Within HSE06, Ba₃Cl₂O₅Tb₂ (I4/mmm, no. 139) (remark: 4f levels left out) is found to have a calculated least direct gap of 5.00 eV.
Within r2SCAN+rVV10, IPuSe (Pmmn, no. 59) is found to have a calculated least direct gap of 0.68 eV and a calculated band gap with spin-orbit coupling of 0.49 eV.